With r2SCAN+rVV10, we obtain for a 2D sheet of CrPCl (180°-twisted bilayer, P-on-Cr stacking) a net magnetic moment μ of 0.67 Bohr magnetons per atom.

Calculations on the Co-Ir-Ni-Cu compound CoIrNi₂Cu₄ (Pm, #6) (1:1 superlattice) with DFT (PBEsol) yield a net magnetic moment μ of 0.38 Bohr magnetons per atom.

Calculations on ZnMnSeS (P3m1) (2 + 2 superlattice) with DFT-LDA yield a net magnetic moment μ of 1.25 Bohr magnetons per atom.

With DFT (PBEsol), we obtain for the Co-Pd-Pt-Ni compound Co₂PdPtNi₂ (P3m1, #156) (1:1 superlattice) a net magnetic moment μ of 0.90 Bohr magnetons per atom.

With DFT-LDA, we obtain for the Ta-Mo-Co compound Ta₂MoCo (Fm3̄m, #225) a net magnetic moment μ of 0.21 Bohr magnetons per atom.

With DFT (PBEsol), we obtain for the Mn-Fe-Co-Ni compound MnFeCo₄Ni₂ (P3m1, #156) (1:1 superlattice) a net magnetic moment μ of 1.05 Bohr magnetons per atom.

With LDA (VWN), we obtain for a 2D sheet of Cr₂S₂Se (180°-twisted bilayer, S-on-Cr stacking) a net magnetic moment μ of 0.80 Bohr magnetons per atom.

With r2SCAN meta-GGA, we obtain for the Co-Ag compound Co₃Ag (P6₃/mmc, #194) a net magnetic moment μ of 1.46 Bohr magnetons per atom.

Calculations on the Co-Ni-Cu compound CoNiCu₂ (P2/m, #10) (1:1 superlattice) with DFT (PBEsol) yield a net magnetic moment μ of 0.58 Bohr magnetons per atom.

Calculations on molybdenum vanadium selenide (MoVSe₄) (P6̄m2, #187) with vdW-DF-cx yield a net magnetic moment μ of 0.13 Bohr magnetons per atom.

With PBE+D3(BJ), we obtain for a 2D sheet of vanadium telluride (VTe₂) (bilayer, parallel stacking, Te over V) a net magnetic moment μ of 0.25 Bohr magnetons per atom.

Calculations on NiFeSeTe (P3m1, #156) (3:3 superlattice) with DFT (PBE) yield a net magnetic moment μ of 0.56 Bohr magnetons per atom.

Calculations on a 2D sheet of VSSe (bilayer, 180° twist, Se on top of Se) with DFT-LDA yield a net magnetic moment μ of 0.10 Bohr magnetons per atom.

Calculations on the Ni-Fe-Pt compound Ni₆FePt (R3̄m, #166) (2:2 superlattice) with DFT (PBE) yield a net magnetic moment μ of 0.86 Bohr magnetons per atom.

With DFT (PBE), we obtain for ordered Mo₀.₅W₀.₅Ru₂Co (P6̄m2, #187) (2:2 superlattice) a net magnetic moment μ of 0.38 Bohr magnetons per atom.

With DFT (PBEsol), we obtain for the Co-Cu-Al compound CoCuAl₂ (P4/mmm, #123) a net magnetic moment μ of 0.10 Bohr magnetons per atom.

With PBE+D3(BJ), we obtain for sodium copper indium iodide (NaCuIn₂I₈) (P3m1, #156) (1:1 superlattice) a net magnetic moment μ of 0.02 Bohr magnetons per atom.

With DFT (PBE), we obtain for hafnium titanium chromium nitride (Hf₂TiCrN₄) (P3̄m1, #164) (2:2 superlattice) a net magnetic moment μ of 0.29 Bohr magnetons per atom.

With DFT-LDA, we obtain for a 2D sheet of CrPI (180°-twisted bilayer, P-on-Cr stacking) a net magnetic moment μ of 0.64 Bohr magnetons per atom.

With LAK, we obtain for the Co-Pt-Cu compound CoPtCu (Imm2, #44) a net magnetic moment μ of 0.80 Bohr magnetons per atom.

With vdW-DF-cx, we obtain for a sheet of MnBi2Te4 (two layers, parallel, Te over Bi) a net magnetic moment μ of 0.71 Bohr magnetons per atom.

With HSE03, we obtain for SbAsFeGaO₆ (R3, #146) (1:1 superlattice) (remark: not the ground state) a net magnetic moment μ of 0.50 Bohr magnetons per atom.

Calculations on SnMnNP (P3m1, #156) with DFT (PBE) yield a net magnetic moment μ of 0.50 Bohr magnetons per atom.

Calculations on SnPbZrRuO6 (R3m) (2 + 2 superlattice) with DFT (PBE) yield a net magnetic moment μ of 0.20 Bohr magnetons per atom.

With DFT (PBE), we obtain for the Cu-Ni compound CuNi (P4/mmm, #123) (3:3 superlattice) a net magnetic moment μ of 0.25 Bohr magnetons per atom.

Calculations on Fe2Ni2Co (P4/m) (1 + 1 superlattice) with WC yield a net magnetic moment μ of 1.58 Bohr magnetons per atom.

With DFT (PBEsol), we obtain for the Ir-Ni-Pt-Cu compound IrNiPtCu₃ (P3m1, #156) (1:1 superlattice) a net magnetic moment μ of 0.16 Bohr magnetons per atom.

Calculations on niobium chromium ruthenium carbide (NbCr₂RuC₂) (P4mm, #99) with DFT-LDA yield a net magnetic moment μ of 0.08 Bohr magnetons per atom.

Calculations on MnFeCoNi2 (Pm) (1 + 1 superlattice) with RPBE yield a net magnetic moment μ of 1.75 Bohr magnetons per atom.

Calculations on PdRuFe4 (Cmmm) (1 + 1 superlattice) with PW91 yield a net magnetic moment μ of 1.87 Bohr magnetons per atom.

With DFT (PBEsol), we obtain for the Rh-Ni-Cu compound RhNiCu (P3m1, #156) a net magnetic moment μ of 0.35 Bohr magnetons per atom.

With DFT (PBE), we obtain for a 2D sheet of nickel bromide (NiBr₂) (bilayer, parallel stacking, Br above subsurface Br) a net magnetic moment μ of 0.67 Bohr magnetons per atom.